Calculated properties

rev-vdW-DF2 predicts that F in a subsurface interstitial site below the Al-terminated (110) face of TiAl in the γ phase (indices of the four-atom cell, the most weakly bound atom of an adsorbed layer of 4.4 F atoms/nm² (3 per cell), with the others left on the surface, most stable site up to 2.15 Å deep) has a F vib. freq. (fixed host, min. of 3 modes) of 254 cm-1, a F vib. freq. (fixed host, 2nd highest of 3 modes) of 275 cm-1 and a frequency ν of the stiffest of the three localized F modes with the host held fixed of 435 cm-1.